At the DFT-r2SCAN level, Ti5NbZn2 in I4/mmm shows an ε′(633 nm) of 1.2 and an ε″(633 nm) of 22.

According to DFT-r2SCAN, NbNiRu2 in P4/mmm has an ε′(633 nm) of 0.97 and an ε″(633 nm) of 47.

At the DFT-r2SCAN level, MgFeRhIr in F-43m shows an ε′(633 nm) of 0.51 and an ε″(633 nm) of 32.

According to DFT-r2SCAN, Sc4RhPd5 in C2/m has an ε′(633 nm) of -0.95 and an ε″(633 nm) of 16.